trigonal In-Sn compound In2Sn7 [#162] by DFT (PBEsol) → K0 52 GPa